Simulation summary

Calculations on SiHOCH₃_ad → CH₃O_ad + SiH_ad on ZrSi₂(021) (Si-term., c < a < b) with rev-vdW-DF2 (remark: not checked against measurements) yield a reaction energy for separately adsorbed reactants and products of -0.81 eV.
With r2SCAN+rVV10, we obtain for the reaction WCl4* → WCl3* + Cl* (further dissociation; following WCl5 → WCl4* + Cl*; the grafted W is bonded to four Ta of the surface) on pristine Ta(110) surface (surface supercell of 1.23 nm²) (remark: not checked against measurements; the starting surface has a lower form) a reaction energy into the product at the optimal site identified of -0.60 eV.
Calculations on the reaction AlCpCl2* → AlCl2* + (Cp)* on Al/Cu-terminated θ-CuAl2(101) with rev-vdW-DF2 (remark: this method puts whole depositions too far uphill) yield a reaction energy for separately adsorbed reactants and products of 0.21 eV.
With RPBE//rev-vdW-DF2, we obtain for the reaction Ni(Me-amd)* → Ni* + Me-amd* on Si-terminated NiSi2(111) precovered with 15.6 Ni per nm² (1.15 nm² cell, Me-amd: N,N'-dimethylacetamidinate) (remark: this method puts whole depositions too far uphill) a reaction energy for separately adsorbed reactants and products of 0.21 eV.
Calculations on the etch step *OH + *OH → *O + H2O(g) (H2O forming from OH and a neighbouring OH; once the site has reacted with 2 HF) on bare wz-ZnO(10-10) slab (in-plane cell area of 1.34 nm²) with r2SCAN+rVV10 (remark: not checked against measurements; the initial surface may have a lower form) yield an energy of reaction to form the isolated products of 2.17 eV and a reaction energy with the products still on the surface, before desorption of 0.58 eV.
Calculations on the etch step ClF3(g) → ClF2 (on 2 Au) + F (on 2 Au) (ClF3 breaking its Cl-F bond) on pristine Au(111) surface (cell area 1.16 nm²) with RPBE//r2SCAN+rVV10 (remark: not checked against measurements) yield a ΔE from the separated reactants to the product of -1.57 eV.
With r2SCAN+rVV10//rev-vdW-DF2, we obtain for Si₃H₈* dissociation to SiH₃SiH₂SiH₂* + H* on the Ru/Si termination of CsCl-type RuSi(110), O-precovered at 12.3 nm⁻² (A = 0.97 nm²) (remark: not checked against measurements; the surface itself rearranges; the layer rearranges into a lower form than its reference; an adsorbed state may be short-lived; it may split as it lands; the layer has a lower arrangement that the search missed; the search may have missed a lower arrangement of the layer; may include a further rebuilding of the surface) a reaction energy for separately adsorbed reactants and products of -0.05 eV.
With r2SCAN+rVV10, we obtain for the etch step (*NH)(*O)Si(OH)2 + H2O(g) + H2O(g) → (*NH)Si(OH)3 + *OH + H2O(g) (H2O breaking the Si-O back bond, with a second H2O as the proton's relay; once the site has reacted with 1 H2O) on amorphous Si2N2O with 1.7 NH2, 3.4 OH and 3.4 NH per nm² (at the Si that starts bonded to O at 1.62, O at 1.63, O at 1.66 and N at 1.71 Å, whose 1.66 Å bond breaks, 1.18 nm² cell) (remark: not checked against measurements; its edge-sharing tetrahedra may be unusually reactive; one patch of a glass that a learned potential made; one site of one small amorphous model; the surface is metastable, as it has a lower form) a reaction energy from separated reactants to separated products of 0.33 eV and a ΔE (separated reactants → adsorbed products) of -0.36 eV.
With optB88-vdW//rev-vdW-DF2, we obtain for the reaction CHCHO* + O* → CHCO* + OH* on Rh(100) (remark: not checked against measurements) a reaction energy for separately adsorbed reactants and products of -0.13 eV.
Calculations on dissociation of H from adsorbed SiH₂OC(CF₃)(CHC(CF₃)(O)), leaving SiHOC(CF₃)(CHC(CF₃)(O))* with H* also adsorbed, at Ir(100) with RPBE//rev-vdW-DF2 (remark: not checked against measurements) yield a reaction energy for separately adsorbed reactants and products of -1.27 eV.
Calculations on the etch step (*Si)2(*SiCl)SiCl + Cl(g) → (*Si)2SiCl2 + *SiCl• (Cl• breaking the Si-Si dimer bond; biaxially strained by +2%) on silicon (100)-(2×1) with a single chlorine on each dimer atom (cell area 1.23 nm²) with RPBE//r2SCAN+rVV10 (remark: not checked against measurements; the product isn't quite the equation's; without the halogen atom's spin-orbit coupling) yield a lowest reaction energy found among the sites, separated reactants to product of -0.97 eV.
With RPBE//r2SCAN+rVV10, we obtain for the reaction Ge-O-H* + ZnEt2 → Ge-O-ZnEt* + C2H6 (next cycle's ligand exchange; following O-H* + GeCl4 → O-GeCl3* + HCl and then O-GeCl3* + H2O → O-GeCl2(OH)* + HCl and then O-GeCl2(OH)* + H2O → O-GeCl(OH)2* + HCl and then O-GeCl(OH)2* + H2O → O-Ge(OH)3* + HCl; the grafted Ge is bonded to one O of the surface) on α-cristobalite SiO₂(101) slab with 4.9 single Si–OH groups per square nanometer of surface (simulation cell of area 1.63 nm²) (remark: not checked against measurements; other bonds change too) a reaction energy from separated reactants to separated products of -0.94 eV, an energy of the adsorbed products relative to the separated reactants, prior to desorption of -0.71 eV and a gaseous product desorption energy of -0.24 eV.
Calculations on the reaction Al(EtCp)I* → AlI* + (EtCp)* on Al-terminated Ni2Al3(10-11) with r2SCAN+rVV10//rev-vdW-DF2 (remark: this method puts whole depositions too far uphill) yield a reaction energy for separately adsorbed reactants and products of -0.56 eV.
Calculations on the reaction Ti(CH3CH(CH3)O)2* → Ti(CH3CH(CH3)O)* + CH3CH(CH3)O* on Si/Ti-terminated C54-TiSi2(131) (axes a < b < c) with optB88-vdW//rev-vdW-DF2 (remark: this method puts whole depositions too far uphill) yield a reaction energy for separately adsorbed reactants and products of 1.00 eV.
With HSE06-D3(BJ)//r2SCAN+rVV10, we obtain for the reaction Cl* + H* → HCl(g) (recombinative desorption) at two top atoms that face each other across a trough (Ge-Cl and Sn-H) on otherwise hydrogen-terminated Ge(110) surface (surface supercell of 1.36 nm²) (remark: not checked against measurements) a reaction energy ΔEr to the isolated products of 2.15 eV.
With optB88-vdW//rev-vdW-DF2, we obtain for SiIOC(CH₃)(CHC(CH₃)(O))* → SiOC(CH₃)(CHC(CH₃)(O))* + I* on Co/Si-terminated CoSi₂(110) (remark: not checked against measurements) a reaction energy for separately adsorbed reactants and products of 0.22 eV.
With rev-vdW-DF2//r2SCAN+rVV10, we obtain for the ligand transfer Cl* + Sn(acac)2 → acac* + SnCl(acac), which hands acac to a top Cu atom (originally bonded to 4 Cl) on CuCl₂ (001) surface (cell area 1.67 nm²) (remark: not checked against measurements; a lower magnetic state may exist; its electronic state is in doubt; the product has a lower form) a reaction energy from the separated reactants to the separated products of 1.73 eV.
With r2SCAN+rVV10//rev-vdW-DF2, we obtain for Hf(NH₃)Br* → HfBr* + NH₃* on Hf/N-terminated HfN(100) (remark: this method puts whole depositions too far uphill) a reaction energy for separately adsorbed reactants and products of 0.09 eV.
With RPBE//rev-vdW-DF2, we obtain for the dissociation of adsorbed Mo(CH₂CHCHCH₂)₃ into adsorbed Mo(CH₂CHCHCH₂)₂(CH₂CHCHCH) and H on Mo(110) (remark: this method puts whole depositions too far uphill) a reaction energy for separately adsorbed reactants and products of -0.90 eV.
Calculations on the etch step *InCl2 + Cl2(g) → *InCl2-Cl + Cl (on 1 As) (Cl2 splitting its Cl-Cl bond; once the site has reacted with 2 Cl2) on clean InAs(110) (cell area 1.57 nm²) with HSE06-D3(BJ)//r2SCAN+rVV10 (remark: not checked against measurements; other bonds change too; the product isn't quite the equation's) yield a ΔE from the separated reactants to the product of -1.96 eV.
With rev-vdW-DF2, we obtain for the reaction SiClI* → SiCl* + I* on Si-terminated Mo5Si3(110) (remark: not checked against measurements) a reaction energy for separately adsorbed reactants and products of -0.63 eV.
With RPBE//r2SCAN+rVV10, we obtain for the etch step XeF2(g) → F (on 1 Ru) + XeF (on 2 Ru) (XeF2 breaking its Xe-F bond) on pristine Ru(10-10) surface (cell area 0.92 nm²) (remark: not checked against measurements; its electronic state is in doubt; r2SCAN+rVV10's magnetism here may be an artefact) a ΔE from the separated reactants to the product of -2.27 eV.
Calculations on the reaction SiH2F2* → SiH2F* + F* on Si-terminated HfSi(210) (axes b < c < a) with RPBE//rev-vdW-DF2 (remark: not checked against measurements) yield a reaction energy for separately adsorbed reactants and products of -0.09 eV.
With RPBE//rev-vdW-DF2, we obtain for dissociation of adsorbed Mo((CH₃)₃CN)2(NH₃) into adsorbed Mo((CH₃)₃CN)2 and adsorbed NH₃ on Mo/N-terminated β-Mo₂N(001) (remark: this method puts whole depositions too far uphill; the program warned about an electronic state) a reaction energy for separately adsorbed reactants and products of -0.64 eV.